Relaxed structures from a DFT study of NO adsorbed on Ge(100)-(2×1), with one Cl on each dimer atom

They can include metastable forms and reference structures, such as a clean host or a free molecule. Learned potentials proposed many of the starting structures, and made any amorphous part.

A slab (Cl8Ge56H16NO, net moment 1 μB), relaxed in r2SCAN+rVV10 with the first 32 atoms held:
82
Lattice="11.3135 0 0 0 11.3135 0 0 0 28" pbc="T T F"
H 3.676 0.848 5.005
H 9.331 0.846 5
H 4.809 1.98 5.005
H 10.467 1.982 5
H 0.846 3.675 5
H 6.505 3.676 5.005
H 1.982 4.811 5
H 7.637 4.809 5.005
H 3.675 6.503 5
H 9.333 6.505 5.005
H 4.811 7.639 5
H 10.465 7.637 5.005
H 0.848 9.333 5.005
H 6.503 9.331 5
H 1.98 10.465 5.005
H 7.639 10.467 5
Ge 2.828 0 5.937
Ge 8.485 0 5.937
Ge 0 2.828 5.937
Ge 5.657 2.828 5.937
Ge 2.828 5.657 5.937
Ge 8.485 5.657 5.937
Ge 0 8.485 5.937
Ge 5.657 8.485 5.937
Ge 1.414 1.414 7.351
Ge 7.071 1.414 7.351
Ge 4.243 4.243 7.351
Ge 9.899 4.243 7.351
Ge 1.414 7.071 7.351
Ge 7.071 7.071 7.351
Ge 4.243 9.899 7.351
Ge 9.899 9.899 7.351
Ge 11.293 0.022 8.757
Ge 2.807 2.849 8.756
Ge 8.504 2.812 8.758
Ge 0.017 5.638 8.759
Ge 5.639 5.676 8.759
Ge 2.851 8.464 8.755
Ge 8.466 8.502 8.758
Ge 5.677 11.291 8.756
Ge 4.241 1.411 10.085
Ge 7.074 4.247 10.1
Ge 9.896 7.068 10.1
Ge 1.418 9.9 10.085
Ge 9.899 1.418 10.242
Ge 1.412 4.243 10.243
Ge 4.245 7.07 10.244
Ge 7.071 9.895 10.243
Ge 2.828 0 11.461
Ge 5.654 2.822 11.456
Ge 8.482 5.659 11.49
Ge 0.008 8.486 11.456
Ge 8.485 -0.001 11.691
Ge 11.31 2.833 11.702
Ge 2.829 5.656 11.695
Ge 5.659 8.481 11.704
Ge 1.477 1.351 13.002
Ge 7.004 1.476 12.997
Ge 4.31 4.174 12.997
Ge 9.836 4.308 13.033
Ge 7.131 7.008 13.042
Ge 1.351 7.136 13.003
Ge 9.97 9.835 12.99
Ge 4.179 9.963 13.004
Ge 5.132 0.523 14.256
Ge 3.351 2.304 14.254
Ge 7.961 3.332 14.272
Ge 6.17 5.12 14.278
Ge 10.799 6.189 14.276
Ge 9.014 7.983 14.27
Ge 2.306 9.01 14.255
Ge 0.524 10.79 14.254
Cl 8.496 2.659 16.246
Cl 8.51 8.679 16.244
Cl 0.027 0.001 16.28
Cl 5.632 0.005 16.283
Cl 2.823 2.808 16.277
Cl 5.497 5.62 16.265
Cl 0.118 5.667 16.269
Cl 2.826 8.503 16.281
N 8.333 5.77 17.476
O 8.709 5.181 18.378

A slab (Cl8Ge56H16NO, net moment 1 μB), relaxed in r2SCAN+rVV10 with the first 32 atoms held:
82
Lattice="11.3135 0 0 0 11.3135 0 0 0 28" pbc="T T F"
H 3.676 0.848 5.005
H 9.331 0.846 5
H 4.809 1.98 5.005
H 10.467 1.982 5
H 0.846 3.675 5
H 6.505 3.676 5.005
H 1.982 4.811 5
H 7.637 4.809 5.005
H 3.675 6.503 5
H 9.333 6.505 5.005
H 4.811 7.639 5
H 10.465 7.637 5.005
H 0.848 9.333 5.005
H 6.503 9.331 5
H 1.98 10.465 5.005
H 7.639 10.467 5
Ge 2.828 0 5.937
Ge 8.485 0 5.937
Ge 0 2.828 5.937
Ge 5.657 2.828 5.937
Ge 2.828 5.657 5.937
Ge 8.485 5.657 5.937
Ge 0 8.485 5.937
Ge 5.657 8.485 5.937
Ge 1.414 1.414 7.351
Ge 7.071 1.414 7.351
Ge 4.243 4.243 7.351
Ge 9.899 4.243 7.351
Ge 1.414 7.071 7.351
Ge 7.071 7.071 7.351
Ge 4.243 9.899 7.351
Ge 9.899 9.899 7.351
Ge 11.294 0.019 8.757
Ge 2.809 2.848 8.757
Ge 8.504 2.809 8.757
Ge 0.019 5.638 8.757
Ge 5.638 5.676 8.758
Ge 2.848 8.465 8.757
Ge 8.466 8.504 8.758
Ge 5.676 11.294 8.758
Ge 4.243 1.415 10.093
Ge 7.071 4.242 10.094
Ge 9.899 7.071 10.094
Ge 1.414 9.899 10.093
Ge 9.899 1.414 10.242
Ge 1.415 4.243 10.242
Ge 4.242 7.07 10.242
Ge 7.071 9.899 10.242
Ge 2.829 0 11.465
Ge 5.656 2.829 11.469
Ge 8.485 5.657 11.468
Ge 0 8.485 11.468
Ge 8.485 0 11.696
Ge 0 2.829 11.695
Ge 2.828 5.657 11.697
Ge 5.657 8.485 11.696
Ge 1.477 1.351 13.005
Ge 7.008 1.477 13.009
Ge 4.304 4.181 13.012
Ge 9.837 4.305 13.009
Ge 7.134 7.008 13.009
Ge 1.353 7.135 13.01
Ge 9.962 9.837 13.008
Ge 4.18 9.962 13.007
Ge 5.135 0.521 14.261
Ge 3.35 2.303 14.26
Ge 7.964 3.35 14.262
Ge 6.181 5.133 14.262
Ge 10.791 6.18 14.261
Ge 9.008 7.963 14.263
Ge 2.305 9.011 14.261
Ge 0.521 10.793 14.26
Cl 0 0 16.281
Cl 5.655 0.003 16.283
Cl 2.817 2.814 16.281
Cl 8.484 2.83 16.283
Cl -0.001 5.654 16.282
Cl 5.666 5.657 16.285
Cl 2.829 8.495 16.28
Cl 8.489 8.482 16.285
N 2.92 5.741 18.323
O 2.412 4.857 18.84

A slab (Cl8Ge56H16NO, net moment 1 μB), relaxed in r2SCAN+rVV10 with the first 32 atoms held:
82
Lattice="11.3135 0 0 0 11.3135 0 0 0 28" pbc="T T F"
H 3.676 0.848 5.005
H 9.331 0.846 5
H 4.809 1.98 5.005
H 10.467 1.982 5
H 0.846 3.675 5
H 6.505 3.676 5.005
H 1.982 4.811 5
H 7.637 4.809 5.005
H 3.675 6.503 5
H 9.333 6.505 5.005
H 4.811 7.639 5
H 10.465 7.637 5.005
H 0.848 9.333 5.005
H 6.503 9.331 5
H 1.98 10.465 5.005
H 7.639 10.467 5
Ge 2.828 0 5.937
Ge 8.485 0 5.937
Ge 0 2.828 5.937
Ge 5.657 2.828 5.937
Ge 2.828 5.657 5.937
Ge 8.485 5.657 5.937
Ge 0 8.485 5.937
Ge 5.657 8.485 5.937
Ge 1.414 1.414 7.351
Ge 7.071 1.414 7.351
Ge 4.243 4.243 7.351
Ge 9.899 4.243 7.351
Ge 1.414 7.071 7.351
Ge 7.071 7.071 7.351
Ge 4.243 9.899 7.351
Ge 9.899 9.899 7.351
Ge 11.294 0.019 8.757
Ge 2.809 2.848 8.757
Ge 8.505 2.809 8.757
Ge 0.019 5.638 8.757
Ge 5.638 5.676 8.757
Ge 2.848 8.466 8.757
Ge 8.465 8.504 8.757
Ge 5.676 11.294 8.757
Ge 4.242 1.413 10.093
Ge 7.072 4.242 10.093
Ge 9.899 7.071 10.093
Ge 1.414 9.9 10.093
Ge 9.899 1.414 10.242
Ge 1.414 4.242 10.242
Ge 4.243 7.071 10.242
Ge 7.071 9.899 10.243
Ge 2.828 0 11.468
Ge 5.657 2.827 11.466
Ge 8.486 5.657 11.468
Ge 11.312 8.486 11.466
Ge 8.485 0 11.697
Ge 0 2.828 11.696
Ge 2.828 5.657 11.694
Ge 5.657 8.485 11.696
Ge 1.477 1.352 13.01
Ge 7.008 1.476 13.01
Ge 4.305 4.179 13.005
Ge 9.837 4.305 13.01
Ge 7.134 7.009 13.009
Ge 1.35 7.134 13.005
Ge 9.962 9.837 13.009
Ge 4.18 9.962 13.009
Ge 5.133 0.523 14.263
Ge 3.351 2.308 14.264
Ge 7.963 3.351 14.261
Ge 6.178 5.134 14.258
Ge 10.793 6.18 14.263
Ge 9.008 7.962 14.262
Ge 2.305 9.006 14.259
Ge 0.523 10.791 14.261
Cl 5.653 0.001 16.284
Cl 2.838 2.842 16.288
Cl 8.483 2.836 16.284
Cl 0.011 5.67 16.288
Cl 5.646 5.65 16.28
Cl 2.822 8.473 16.28
Cl 8.486 8.482 16.284
Cl 0.007 11.311 16.284
N 2.26 5.092 18.494
O 3.08 5.888 18.472
